DFT results

Task: estimate the HSE06 hybrid DFT result for an O-vacancy center plus extra S in the near-interface region of the Si₄O₅N₂/Si(001) structure (0.3 Å from interface 1 on the amorphous Si₄O₅N₂ side) (remark: one site in one model; shallow levels aren't counted).
Answer: most stable charge state over the full Si bandgap 0.00 e